Calculated properties

Q: What does DD-RSH-CAM give for cobalt in an interstitial position in zinc telluride (ZnTe) (remark: a lower state may be missing; spin-orbit coupling matters here, and is left out; less sure for a partly filled d or f shell; a charge may not be stable; this method missed its lab check)?
A: The trap level Et − Ev (1+/0) is 2.60 eV, the trap depth Ec − Et (1+/0) is 0.21 eV, the trap level Et − Ev (0/1-) is 2.67 eV and the trap depth Ec − Et (0/1-) is 0.13 eV.

Task: estimate the DD-RSH-CAM result for C on B's site in Al7BN8 in Cm (an ordered alloy) (remark: this method missed its lab check).
Answer: trap level Et − Ev (1+/0) 3.74 eV, trap depth Ec − Et (1+/0) 2.18 eV, trap level Et − Ev (0/1-) 4.60 eV and trap depth Ec − Et (0/1-) 1.31 eV

Task: estimate the DD-r2SCAN result for rhenium on a lattice site in cubic diamond (C) (energetically preferred configuration in each charge state).
Answer: trap level Et − Ev (1+/0) 1.72 eV, pressure derivative of the (+1/0) level position above the valence-band maximum 0 meV/GPa and pressure derivative of the (+1/0) level depth below the conduction-band minimum 5 meV/GPa

Q: What does DD-r2SCAN give for a vacancy of O in Si2N2O in Cmc21 (net spin 0 μB at charge 0 and 1 μB at charge -1)?
A: The trap level Et − Ev (0/1-) is 6.68 eV and the trap depth Ec − Et (0/1-) is 1.37 eV.

Task: estimate the HSE result for a missing hafnium atom in o-HfO2 in #29 (N↑ − N↓ equivalent to 0 μB at q = 0 and 1 μB at q = -1) (remark: the same atoms are lower as another defect).
Answer: trap level Et − Ev (0/1-) 1.61 eV and trap depth Ec − Et (0/1-) 4.48 eV

Task: estimate the HSE result for W-site Ga in free-standing 2H-WSe2 single layer (remark: a charge is only barely stable; such values missed their lab check).
Answer: trap level Et − Ev (1+/0) 0.02 eV, trap depth Ec − Et (1+/0) 2.05 eV, charge-state transition energy E(+1/0) on the absolute vacuum scale -5.45 eV, trap level Et − Ev (1-/2-) 1.99 eV, trap depth Ec − Et (1-/2-) 0.08 eV and charge-state transition energy E(-1/-2) on the absolute vacuum scale -3.48 eV

Task: estimate the r²SCAN result for substitutional oxygen on the nitrogen site complexed with hydrogen in an interstitial position in gallium nitride (GaN) (energetically preferred configuration in each charge state) (remark: the pair may not be bound; not checked against measurements).
Answer: trap level Et − Ev (2+/0) 1.49 eV, pressure derivative of the (+2/0) level position above the valence-band maximum -6 meV/GPa and pressure derivative of the (+2/0) level depth below the conduction-band minimum 42 meV/GPa

Task: estimate the dielectric-dependent range-separated hybrid r2SCAN result for an adatom of Co on free-standing monolayer 2H-MoTe2 (remark: the same atoms are lower as another defect; such values missed their lab check).
Answer: trap level Et − Ev (1+/0) 1.08 eV, trap depth Ec − Et (1+/0) 0.82 eV and charge-state transition energy E(+1/0) on the absolute vacuum scale -4.31 eV

Task: estimate the r2SCAN+rVV10 + SOC result for a vacancy of Pd in free-standing monolayer PdS2 (pentagonal) (remark: such values missed their lab check).
Answer: trap level Et − Ev (1+/0) -0.31 eV, trap depth Ec − Et (1+/0) 1.73 eV, charge-state transition energy E(+1/0) on the absolute vacuum scale -6.06 eV, trap level Et − Ev (0/1-) 0.81 eV, trap depth Ec − Et (0/1-) 0.61 eV and charge-state transition energy E(0/-1) on the absolute vacuum scale -4.94 eV

Q: What does r2SCAN with HSE06 band edges give for substitutional lead on the aluminum site in sapphire (Al2O3) (remark: spin-orbit coupling matters here, and is left out; the host's gap may be too narrow; this method missed its lab check)?
A: The trap level Et − Ev (1+/0) is 4.11 eV, the trap depth Ec − Et (1+/0) is 4.00 eV, the trap level Et − Ev (0/1-) is 4.42 eV and the trap depth Ec − Et (0/1-) is 3.69 eV.

Task: estimate the HSE result for N on O's site in amorphous In-Ga oxide (In:Ga = 3:1) (at an O site originally bonded to Ga at 1.84 Å, Ga at 1.98 Å, In at 2.24 Å, In at 2.43 Å) (remark: a learned potential made the glass; not checked against measurements, and a related check on crystals missed; one site in one model).
Answer: trap level Et − Ev (1+/1-) 2.00 eV

Task: estimate the HSE result for substitutional chromium on the gallium site in beta-Ga2O3 (Ga site, CN = 6 (O), d_avg = 2.00 Å, M = 1 μB (q = +2), 2 μB (q = +1), metastable at q = +2) (remark: may be a broken-symmetry spin state).
Answer: trap level Et − Ev (2+/1+) 0.12 eV and trap depth Ec − Et (2+/1+) 4.09 eV

Task: estimate the r²SCAN result for substitutional lithium on the zinc site complexed with a missing indium atom in indium gallium zinc oxide (InGaZnO4) in #10 (cation-ordered model, 6-fold O-coordinated In site, mean neighbour distance 2.19 Å, spin moment 1 μB at charge -1 and 2 μB at charge -2, higher-energy local minimum at charge -1) (remark: may be a broken-symmetry spin state; one charge is never the lowest (negative U); this method missed its lab check).
Answer: trap level Et − Ev (1-/2-) 0.33 eV and trap depth Ec − Et (1-/2-) 1.46 eV

Q: What does dielectric-dependent range-separated hybrid r2SCAN give for a single B atom adsorbed on a suspended 2H-MoS2 monolayer (remark: a charge is only barely stable; such values missed their lab check)?
A: The trap level Et − Ev (2+/1+) is 0.04 eV, the trap depth Ec − Et (2+/1+) is 2.71 eV and the charge-state transition energy E(+2/+1) on the absolute vacuum scale is -6.62 eV.

Task: estimate the DD-RSH-CAM result for sodium in an interstitial position in rutile O2Ti (remark: a lower state may be missing; this method missed its lab check).
Answer: trap level Et − Ev (1+/0) 3.46 eV and trap depth Ec − Et (1+/0) 0.62 eV

Q: What does r2SCAN+rVV10 + SOC give for Zr on Se's site in free-standing monolayer 1T-ZrSe2 (remark: such values missed their lab check)?
A: The trap level Et − Ev (1-/2-) is 1.11 eV, the trap depth Ec − Et (1-/2-) is -0.42 eV and the charge-state transition energy E(-1/-2) on the absolute vacuum scale is -4.72 eV.

Task: estimate the DD-RSH-CAM result for substitutional gold on the silicon site in beta-N4Si3 (remark: spin-orbit coupling matters here, and is left out; less sure for a partly filled d or f shell; a charge may not be stable; the carriers may be the host's own).
Answer: trap level Et − Ev (3+/1+) 0.09 eV and trap depth Ec − Et (3+/1+) 6.79 eV

Q: What does HSE give for Mn on Si's site in diamond cubic Si in Fd-3m (net spin 3 μB at charge 0 and 4 μB at charge -1) (remark: may be a broken-symmetry spin state)?
A: The trap level Et − Ev (0/1-) is 0.62 eV and the trap depth Ec − Et (0/1-) is 0.52 eV.
Experiment gives Si (Fd-3m) a defect level below the conduction band of 0.43 eV (for Mn, acceptor, substitutional) and a defect level below the conduction band of 0.43 eV (for Mn, acceptor, substitutional Mn).

Q: What does HSE give for substitutional fluorine on the oxygen site in alpha-quartz O2Si in #154 (remark: the host's gap may be too narrow; this method missed its lab check)?
A: The trap level Et − Ev (1+/1-) is 5.23 eV and the trap depth Ec − Et (1+/1-) is 2.60 eV.

Q: What does G0W0@r2SCAN + r2SCAN relaxation energies give for substitutional aluminum on the carbon site in β-CSi (remark: not converged with the cell's size; not checked against measurements)?
A: The trap level Et − Ev (0/1-) is 1.98 eV.
When CSi (3C, F-43m) is measured, the defect level above the valence band is 250 meV, or 0.25 eV (for Al, acceptor, approximate value).

Task: estimate the HSE result for the Sn vacancy (V_Sn) in a free-standing puckered SnS monolayer (remark: an unsure charge correction; such values missed their lab check).
Answer: trap level Et − Ev (2+/0) 0.18 eV, trap depth Ec − Et (2+/0) 2.05 eV and charge-state transition energy E(+2/0) on the absolute vacuum scale -5.03 eV

Q: What does r2SCAN+rVV10 + SOC give for an adatom of Se on free-standing monolayer 1T-SnSe2 (remark: one charge is never the lowest in HSE06 (negative U); such values missed their lab check)?
A: The trap level Et − Ev (2+/1+) is 0.04 eV, the trap depth Ec − Et (2+/1+) is 1.04 eV, the charge-state transition energy E(+2/+1) on the absolute vacuum scale is -6.26 eV, the trap level Et − Ev (1+/0) is 0.10 eV, the trap depth Ec − Et (1+/0) is 0.97 eV and the charge-state transition energy E(+1/0) on the absolute vacuum scale is -6.19 eV.

Task: estimate the rev-vdW-DF2 result for a vacancy of Se beside a vacancy of Se across the layer in free-standing monolayer 2H-MoSe2 (remark: such values missed their lab check).
Answer: trap level Et − Ev (0/1-) 1.31 eV, trap depth Ec − Et (0/1-) 0.19 eV and charge-state transition energy E(0/-1) on the absolute vacuum scale -4.23 eV

Q: What does DD-RSH-CAM give for carbon in an interstitial position in GeSi3 in #115 (alloy with ordered site occupancies) (remark: a lower state may be missing; a charge may not be stable; this method missed its lab check)?
A: The trap level Et − Ev (0/1-) is 0.86 eV and the trap depth Ec − Et (0/1-) is 0.03 eV.

Task: estimate the HSE result for a vacancy of S beside a vacancy of S in the same plane in free-standing monolayer 1T-ZrS2 (remark: a shallow level, mostly set by the cell's size; depends on the cell's size; such values missed their lab check).
Answer: trap level Et − Ev (1+/0) 1.80 eV, trap depth Ec − Et (1+/0) 0.25 eV and charge-state transition energy E(+1/0) on the absolute vacuum scale -5.31 eV

Task: estimate the r2SCAN+rVV10 with HSE06 band edges result for titanium in an interstitial position in As2Se3 in #12 (remark: a lower state may be missing; the guest may have taken a host atom's site; less sure for a partly filled d or f shell; a charge may not be stable; this method missed its lab check).
Answer: trap level Et − Ev (4+/3+) 0.36 eV, trap depth Ec − Et (4+/3+) 0.70 eV, trap level Et − Ev (3+/2+) 0.38 eV and trap depth Ec − Et (3+/2+) 0.68 eV

Task: estimate the HSE result for interstitial F in rutile SnO2 in P42/mnm (remark: a lower state may be missing; the guest may have taken a host atom's site; the host's gap may be too narrow; this method missed its lab check).
Answer: trap level Et − Ev (1+/1-) 2.07 eV and trap depth Ec − Et (1+/1-) 0.79 eV

Task: estimate the DD-RSH-CAM result for tantalum in an interstitial position in rhombohedral FOY (remark: a lower state may be missing; spin-orbit coupling matters here, and is left out; less sure for a partly filled d or f shell; an unsure finite-size correction; the host's gap may be too wide; this method missed its lab check).
Answer: trap level Et − Ev (5+/3+) 3.86 eV and trap depth Ec − Et (5+/3+) 4.66 eV

Q: What does rev-vdW-DF2 give for a single tin atom adsorbed on a suspended GaS monolayer (remark: such values missed their lab check)?
A: The trap level Et − Ev (0/1-) is 2.17 eV, the trap depth Ec − Et (0/1-) is 0.26 eV and the charge-state transition energy E(0/-1) on the absolute vacuum scale is -4.28 eV.

Task: estimate the HISS result for As on In's site in CuAu-I ordered InGaAs2 in P-4m2 (net spin 0 μB at charge +2 and 1 μB at charge +1) (remark: this method missed its lab check).
Answer: trap level Et − Ev (2+/1+) 0.57 eV and trap depth Ec − Et (2+/1+) 0.38 eV

Q: What does DD-RSH-CAM give for Zn on Ce's site in ceria (CeO2) in Fm-3m (remark: r2SCAN misplaces the host's 4f levels; a charge may not be stable)?
A: The trap level Et − Ev (4+/3+) is 1.49 eV, the trap depth Ec − Et (4+/3+) is 3.64 eV, the trap level Et − Ev (3+/2+) is 1.68 eV, the trap depth Ec − Et (3+/2+) is 3.46 eV, the trap level Et − Ev (2+/1+) is 1.68 eV and the trap depth Ec − Et (2+/1+) is 3.45 eV.

Task: estimate the G0W0@r2SCAN + r2SCAN relaxation energies result for substitutional chlorine on the nitrogen site in scandium aluminum nitride (ScAl7N8) in #8 (ordered compound, not a random alloy, Wyckoff site 2a, 4 × Al at d_avg = 1.94 Å) (remark: not converged with the cell's size; a charge may not be stable; the host's gap may be too narrow; not checked against measurements).
Answer: trap level Et − Ev (0/1-) 5.65 eV